Simulation summary

| Formula | Symmetry | System | Theory | Remark | Isotropic hyperfine coupling constant of ⁶⁷Zn [MHz] | ⁶⁷Zn anisotropic hyperfine constant b (A∥ = a + 2b) [MHz] |
|---|---|---|---|---|---|---|
| wurtzite zinc oxide | P63mc, no. 186 | complex formed by a Li substitutional on Zn and the Zn vacancy (LiZn–VZn), charge -1, spin 1, about C1 symmetry, nucleus: Zn with 4 O at 1.94 to 2.00 Å, 5.33 Å from the atom with the most spin | PBEsol on HSE06 geometries | the isotropic part lacks core polarization | -6.94 | -0.84 |